1. near-interface V_O–F defect in the o-Hf0.5Zr0.5O2(100)/a-Al2O3 stack, depth in a-Al2O3 = 0.0 Å, relative to interface 1: TASK (remark: one site in one model; shallow levels aren't counted) most stable charge state for EF at the valence band maximum of orthorhombic Hf0.5Zr0.5O2 1 e, thermodynamically stable charge state at EF = E_CBM of orthorhombic Hf0.5Zr0.5O2 -1 e
2. near-interface V_O–H defect in the o-Hf0.5Zr0.5O2(100)/a-SiO2 stack, depth in a-SiO2 = 1.9 Å, relative to interface 1: hybrid DFT (HSE06) (remark: one site in one model; shallow levels aren't counted; the passivant doesn't stay bonded at the defect; a nearby site is lower; a lower state of another sort isn't counted) most stable charge state for EF at the valence band maximum of orthorhombic Hf0.5Zr0.5O2 3 e, thermodynamically stable charge state at EF = E_CBM of orthorhombic Hf0.5Zr0.5O2 -1 e